DFT results

CuAuCs2TeSe (space group Cm, #8), superlattice with 1/1 periodicity by DFT (r2SCAN) => mean atomic volume 41.2 Å3/atom
hcp Cu by SOGGA => near-Fermi-level density of states (DOS, window half-width ≈ 0.4 eV) 0.317 states/eV per atom
HfZrCu2Sn4 (space group P4mm) by PET-OMat-S (machine-learned potential) => ΔH_f -0.27 eV per atom
PtNiSrGe (space group P2/c, #13), superlattice with 2/2 periodicity by DFT (PBEsol) => ΔH_f -0.56 eV per atom
GdInO3 (space group P-3m1), 2 + 2 superlattice by DFT (PBEsol) => CBM effective mass 0.31 m0
Pb2Sb2O4ICl (space group Amm2, #38) by MACE-MPA-0 (machine-learned potential) => ΔH_f -1.36 eV per atom
Ga2Cu2ZrHf (space group P-6m2, #187), superlattice with 2/2 periodicity by DFT (r2SCAN) => ΔH_f -0.46 eV per atom
SnNiN2 (space group I-42d, #122) by DFT (PBEsol) => reflectivity at 589 nm 50.25 %, index of refraction at 589 nm 1.906, k (589 nm) 2.623, index of refraction at 193 nm 1.520, k (193 nm) 1.366
MgYCuAsP (space group P3m1), 1 + 1 superlattice by DFT (PBEsol) => Hill shear modulus 48.82 GPa, Hill Young's modulus E_H 122.9 GPa, elastic stiffness c11 159.8 GPa, elastic stiffness c12 52.79 GPa, elastic stiffness c13 51.82 GPa, elastic stiffness c33 134.5 GPa
Cr4TiHf (space group Pmma, #51), superlattice with 2/2 periodicity by DFT (r2SCAN) => theoretical VBM–CBM gap 0.00 eV
SnAuAg2 (space group P3m1, #156) by DFT (LDA) => mean atomic volume 18.4 Å3/atom
TiRu3Al2 (space group Cmmm) by DFT (r2SCAN) => length of lattice vector a 4.250 Å, b lattice parameter 12.72 Å, c-axis length 3.033 Å, crystallographic density D_x 8.204 g/cm3, average nearest-neighbor distance 2.595 Å, mean nearest-neighbour (NN) distance of titanium for a coordination number of 8 2.623 Å
Ta2WFe (space group P4/mmm) by DFT (r2SCAN) => mean atomic volume 15.7 Å3/atom
ZnAuPtPd (space group P4/mmm, #123), superlattice with 1/1 periodicity by DFT (r2SCAN) => crystallographic density D_x 15.32 g/cm3, average nearest-neighbor distance 2.757 Å, length of lattice vector a 4.000 Å, c-axis length 7.642 Å, mean nearest-neighbour (NN) distance of palladium for a coordination number of 12 2.781 Å, mean nearest-neighbour (NN) distance of platinum for a coordination number of 12 2.792 Å
A15 V3Pt (space group Pm-3n) by rev-vdW-DF2 => near-Fermi-level density of states (DOS, window half-width ≈ 0.4 eV) 1.245 states/eV per atom
Zn4S2TeSe (space group P222_1, #17), superlattice with 2/2 periodicity by GLLB-SC => theoretical VBM–CBM gap 2.44 eV